Calculated properties

According to HSE06 hybrid DFT, a vacant oxygen site complexed with a germanium atom occupying a silicon lattice site in quartz (SiO$_2$) (space group P3$_2$21, no. 154) (net spin 0 μB at charge 0 and 1 μB at charge -1) (remark: the same atoms are lower as another defect; such energies were too low in their lab check) has a vertical excitation energy from the defect level to the CBM, initial charge state -1 of 2.88 eV and a classical (Franck-Condon) emission energy for radiative hole capture at charge -1 of 4.94 eV.

According to r²SCAN molecular dynamics, one impact of a neutral 25 eV Xe atom on H-passivated 2×1 Si(100) surface with each dimer atom capped by a single H (incident along the normal, on a line that passes 1.92 Å from Si 1.2 Å below the top and 0.14 Å from Si 2.5 Å below the top, slab at 0 K, depths below the host's highest atom, negative above it) (remark: one trajectory, not a mean) has a slab kinetic energy at 1.3 fs of 0.00 eV, a slab kinetic energy at 11.6 fs of 0.00 eV, a slab kinetic energy at 22.3 fs of 0.02 eV, a slab kinetic energy at 33.1 fs of 0.03 eV, a slab kinetic energy at 44.1 fs of 0.07 eV and a slab kinetic energy at 55.1 fs of 0.38 eV.